formula & space group & case & theory & remark & result \\
\hline
bare AlN(10-10) & - & surface Al atom (bonded to 3 N, and to O of the adsorbate; level with the adsorbate-free surface's top heavy atom; Al-N 1.78 to 1.87 Å, Al-adsorbate O 1.97 Å) beside intact adsorbed CoCp(CO)2, coverage 1.08 per nm² & HSE06 ΔSCF on r²SCAN+rVV10 geometries & its lab check passed, but had no case like this; its calibration, in a metal, may not carry over & binding energy Eb of the aluminum 2p3/2 level with respect to the vacuum level of the surface without adsorbates (calibrated to one measured line) 78.01 eV \\
trigonal Pd₂Al₃ & P3̄m1 & isolated [0001] wire in vacuum, 0.97 nm in diameter,, 24-atom Al₁₄Pd₁₀ repeat unit, axial transport at 300 K & RPBE on rescaled r²SCAN geometries & not checked against measurements & Sharvin conductance 6.61 G₀; area-specific ballistic conductance G_bal/A 0.673 ×10¹⁵ S/m²; bulk-normalized ballistic conductance per area 1.48; relative conductivity σ/σ_bulk (constant-τ approximation, same τ for both) 0.956 \\
Ge–Ge bond cleavage in GeH(OH)₂-GeH₃ (Ge cluster model) by H2O, assisted by NH₃, in aqueous solution & - & associative pathway, 3 additional explicit waters, etchant concentration 1 mol/L & ωB97M-V/C-PCM//B3LYP-D4 & this method missed its lab check; ωB97M-V's barriers for Ge and SiGe are far above those from measured etch rates & free energy of activation ΔG_act (25 °C, max. rise from reactants or any prior minimum) 98.5 kJ mol⁻¹; log10(k_Eyring/s⁻¹) per bond at 25 °C with 1 mol/L etchant -4.5 \\
CHOH/Rh(211) with 1.7 acac nm⁻² preadsorbed & - & 1.78 nm² cell, acac: acetylacetonate & rev-vdW-DF2 & this method missed its lab check on clean surfaces & reaction energy to form it from the gases CH₄, H₂O and H₂ 0.70 eV \\